First-principles data

Cs2SrCl4 [I4/mmm] was studied in PET-OMat-S (machine-learned potential), where its incompressibility equals 16 GPa.
Nb2TaTiW2 [Cmmm] was studied in r2SCAN meta-GGA, where its density of states within about 0.2 eV of the Fermi energy equals 1.088 states/eV per atom, its free-carrier plasma energy averaged over all directions equals 6.008 eV and its ⟨ρλ⟩ (orientational average) equals 7.062 10⁻¹⁶ Ω m².
Within r2SCAN+rVV10, TaIrAl [P-62m] is found to have a density of states within about 0.2 eV of the Fermi energy of 0.361 states/eV per atom.
Within r2SCAN meta-GGA, Sc3Y2GaN6 [P-6m2] is found to have a ΔEf of -1.62 eV/atom.
SrAgLaIn [P4mm] was studied in optB88-vdW, where its V/N equals 30.1 Å³ per atom.
Within rVV10, HfSe6Te2Zr3 [P3m1] (-0.75% isotropic strain within the (0001) plane) (remark: without LO-TO splitting) is found to have a highest optical phonon frequency at Γ of 245 cm-1.
CGeSn4 [Cm] was studied in DFT (PBEsol) (remark: without LO-TO splitting), where its highest optical phonon frequency at Γ equals 590 cm-1.
HfSe2 [P2_1/c] was studied in HSE06 hybrid DFT, where its calculated Eg equals 1.23 eV. Experimentally, HfSe2 (phase not stated) has a band gap of 1.13 eV (single crystal, 298 K, indirect, E perpendicular to c, optical transmission).
S2Sc3Se [Cmcm] was studied in SevenNet-l3i5 (machine-learned potential), where its V/N equals 18.9 Å³ per atom.
H2HfSe [R-3m] was studied in r2SCAN+D3(BJ), where its V/N equals 12.7 Å³ per atom.
C3Ge2Si5 [I-4m2] was studied in GFN1-xTB (tight binding), where its calculated Eg equals 0.24 eV.
AgMn2Nb3 [P4/mmm] was studied in optB86b-vdW, where its V/N equals 15.4 Å³ per atom.
Within r2SCAN meta-GGA, Hf2S6Zr [Cm] is found to have an average distance from S to its 3 nearest neighbors of 2.548 Å.
Within HISS, NbPtAl2 [P4/mmm] (+0.75% uniaxial strain along [001]) is found to have a V/N of 15.4 Å³ per atom.
Within DFT (PBEsol), Pb2SnSrTe4 [P4/mmm] (remark: without LO-TO splitting) is found to have a highest optical phonon frequency at Γ of 144 cm-1.
c-BN ([001] axis strained uniaxially by -1%) was studied in r2SCAN meta-GGA, where its volumetric mass density equals 3.527 g/cc, its ⟨dNN⟩ equals 1.560 Å, its shortest B–X distance (X in the first shell) equals 1.560 Å, its longest center-to-vertex distance in the B coordination polyhedron equals 1.560 Å and its mean lateral strain ε_lat equals 0.182 %. As measured, unstrained BN (zincblende, F-43m) has a density of 3.45 g/cm³ (experimental, not X-ray).
Within DFT (PBEsol), LaScF6 [Fm-3m] is found to have a Poisson's ratio from the Hill-averaged bulk and shear moduli of 0.339.
CsNa2LaBr6 [R3] was studied in r2SCAN meta-GGA (remark: doubtful), where its hole conductivity effective mass (directional harmonic mean) equals 2.325 m_e.
Within HSE06 hybrid DFT, MgCd2Hg2Te5 [R3m] (+2% biaxial strain in the (0001) plane, other dimensions held) is found to have a calculated Eg of 0.71 eV.
CoNiSnZn [I-4m2] (at the lattice parameters of CoNiZnGe) was studied in DFT-LDA, where its density of states within about 0.2 eV of the Fermi energy equals 0.554 states/eV per atom, its average Fermi velocity equals 4.557 10⁵ m/s and its max. atomic spin moment ms equals 0.000 Bohr magnetons.
Within WC, Pb2CdSnTe4 [R3m] (+2% uniaxial strain along [0001]) is found to have a calculated Eg of 0.15 eV.
Mg5SSeTe3 [R3m] was studied in HSE06 hybrid DFT, where its calculated lowest direct band-gap energy E_dir equals 2.543 eV.
stannite Cu2MnSnSe4 [I-42m] (+2% biaxial strain in the (001) plane) was studied in r2SCAN+rVV10, where its net magnetic moment μ equals 0.62 Bohr magnetons per atom.
Within HSE06 hybrid DFT, InAl4P2Sb3 [Cm] is found to have a ΔEf of -0.38 eV/atom.
Ag3In2Sr [P6/mmm] was studied in MACE-MPA-0 (machine-learned potential), where its incompressibility equals 48 GPa.
Within DFT (PBEsol), ScCo3C [Pm-3m] is found to have a density of states within about 0.2 eV of the Fermi energy of 0.446 states/eV per atom, a Hill-averaged shear modulus GH of 108.8 GPa, a Hill-averaged Young's modulus of 282.7 GPa, a c11 of 433.7 GPa, a c12 of 136.0 GPa and a c44 of 87.97 GPa.
Within PET-OMat-S (machine-learned potential), AlHNaSb [P6_3mc] is found to have a V/N of 22.8 Å³ per atom.
CInSc [R-3m] was studied in DFT (PBEsol) (remark: doubtful: the cells may differ in a second way, such as a distortion that only some of them made, so their differences needn't come from the stated change), where its bulk resistivity × MFP, c direction equals 18.44 10⁻¹⁶ Ω m².
Within BLYP, L12 CrPd3 ([110]–[001] shear strain: +6.75%) (remark: not the ground state) is found to have a net magnetic moment μ of 0.78 Bohr magnetons per atom.
Within r2SCAN meta-GGA, ordered ZnS0.2Te0.8 [Imm2] is found to have a softest optical mode frequency at q = 0 (negative if unstable) of 45.33 cm-1, a mean high-frequency relative permittivity of 7.486 and an orientationally averaged refractive index in the long-wavelength limit of 2.736.
Within r2SCAN meta-GGA, CN3Zr4 [Pm] (at the lattice parameters of Nb4CN3) is found to have a density of states within about 0.2 eV of the Fermi energy of 0.301 states/eV per atom.
Within DFT (PBEsol), CdMgSSe4TeZn4 [P1] is found to have a mean high-frequency relative permittivity of 6.894 and an orientationally averaged refractive index in the long-wavelength limit of 2.626.